HSE06 gives Cl on O's site next to Mg on Al's site in alpha-Al2O3 in R-3c (charge +1, spin 1/2, about C1 symmetry, nucleus: O with 3 Al at 1.86 to 2.02 Å, with the most spin) (remark: this charge is never the stable one) an integrated p spin density inside the atomic PAW sphere of 0.556 electrons. HSE06 predicts that the B-Ca pair (B_Al–Ca_Al) in aluminum nitride (charge 0, spin 1/2, about Cs symmetry, nucleus: N with 4 Al at 1.87 to 1.89 Å, 2.9 Å from the atom with the most spin, mean of 2 alike) has an integrated p spin density inside the atomic PAW sphere of 0.032 electrons. HSE06 predicts that Co at the Zr position in monoclinic zirconium oxide (charge 0, spin 5/2, about C1 symmetry, nucleus: O with 1 Co at 2.14 Å and 2 Zr at 2.26 to 2.29 Å, 2.14 Å from the atom with the most spin) has an integrated p spin density inside the atomic PAW sphere of 0.743 electrons. HSE06 gives the N-Ta pair (N_O–Ta_Hf) in polar orthorhombic hafnium dioxide in Pca21 (charge +1, spin 1/2, on the O site with 3 Hf at a mean 2.10 Å, about C1 symmetry, nucleus: O with 3 Hf at 2.03 to 2.16 Å, 2.68 Å from the atom with the most spin) (remark: the electron may be partly the host's own) an integrated p spin density inside the atomic PAW sphere of 0.031 electrons.